Simulation summary

Within LAK, GeSi10C (space group P3m1) is found to have an enthalpy of formation of 0.2 eV/atom.
rhombohedral Sc₄S (space group R3̄m) was studied in LDA, where its enthalpy of formation equals -0.8 eV/atom.
Within PBEsol, cubic ZnAu₂Sn (space group Fm3̄m) is found to have an enthalpy of formation of 0.0 eV/atom.
triclinic Po₃Se₄S₂ (space group P1) was studied in PET-MAD-S 1.6+D3(BJ) (machine-learned potential), where its enthalpy of formation equals 0.0 eV/atom.